DFT results

[a mean-field microkinetic model on r2SCAN+rVV10//rev-vdW-DF2 (worse than guessing on published processes)] Mo thermal ALD on Mo(321) with Mo(N(CH₃)₂)4 as the precursor and N₂H₄ as the co-reactant, doses: 10 Pa for 2 s then 100 Pa for 10 s, with 5 s purges (remark: this model missed its lab check; every site acts as a step edge in the model; the model has no sink for the precursor's carbon, so any that stays limits growth; saturation is unsure, as dense layers rebuild the surface; no growth of Mo, with solid C favoured; that may be false, as this functional puts deposition too far uphill): net per-cycle Mo growth at 100 °C = 0.00 atoms/nm², net per-cycle Mo growth at 200 °C = 0.00 atoms/nm², net per-cycle Mo growth at 300 °C = 0.00 atoms/nm², net per-cycle Mo growth at 400 °C = 0.13 atoms/nm²